Simulation summary

[PBEsol] RuNi6Al in P4/mmm, +1.6% uniaxial strain along [110]: electronic DOS in a window of about ±0.2 eV centered on the Fermi energy = 1.198 states/eV per atom, spin polarization near EF = -14.26 %, largest atomic spin magnetic moment = 1.052 Bohr magnetons
[PBE] ScTaPtZn in P4mm: electronic DOS in a window of about ±0.2 eV centered on the Fermi energy = 0.697 states/eV per atom, mean Fermi velocity ⟨vF⟩ = 3.717 10⁵ m/s
[PBEsol] HfTiN in Cmmm, (100)-plane biaxial strain: -3%: electronic DOS in a window of about ±0.2 eV centered on the Fermi energy = 0.429 states/eV per atom, strain energy per atom = 43.10 meV/atom, ⟨σ∥⟩ (tension positive) = -17.59 GPa
[PBE] B2 CoFe in Pm-3m, at 15 GPa: electronic DOS in a window of about ±0.2 eV centered on the Fermi energy = 0.763 states/eV per atom, mean Fermi velocity ⟨vF⟩ = 3.692 10⁵ m/s, largest atomic spin magnetic moment = 2.711 Bohr magnetons, intraband plasma frequency ωp (isotropic average) = 6.433 eV, direction-averaged ρλ = 6.942 10⁻¹⁶ Ω m² [experiment: Fe0.5Co0.5 (B2, Pm-3m) at ambient pressure: ordered moment = 3 μB (for Fe, ordered alloy, approximate value, polarised neutron diffraction)]
[GFN1-xTB (tight binding)] NbWS4, sheet, +1% biaxial strain in its plane: electronic DOS in a window of about ±0.2 eV centered on the Fermi energy = 0.825 states/eV per atom, strain energy per atom = 2.195 meV/atom, mean in-plane 2D stress (positive = tensile) = 0.961 N/m
[PBEsol] Pb2RuNbO6 in P4/mmm, at 1.5 GPa: electronic DOS in a window of about ±0.2 eV centered on the Fermi energy = 0.338 states/eV per atom, spin polarization near EF = -2.79 %, largest atomic spin magnetic moment = 0.236 Bohr magnetons
[WC] rocksalt ZrN: electronic DOS in a window of about ±0.2 eV centered on the Fermi energy = 0.325 states/eV per atom, mean Fermi velocity ⟨vF⟩ = 10.39 10⁵ m/s
[PBE+D3(BJ)] Cs₂HgInBr₆ in P4/mmm (remark: doubtful): electronic DOS in a window of about ±0.2 eV centered on the Fermi energy = 0.107 states/eV per atom